DFT results

α-cristobalite SiO2(101) with 4.9 single silanols per nm², etch step (*O)3SiF + HF(g) + NH3(g) → (*O)2SiF2 + *OH + NH3(g) (HF breaking the Si-O back bond, with NH3 as the proton's relay), 1.63 nm² cell
functional: rev-vdW-DF2//r2SCAN+rVV10
remark: r2SCAN+rVV10 missed its lab check on barriers
energy barrier from the adsorbed state: 1.26 eV
relative energy of the transition state, with the separated reactants as zero: -0.36 eV
activation energy of the reverse reaction, measured from an intermediate: 0.35 eV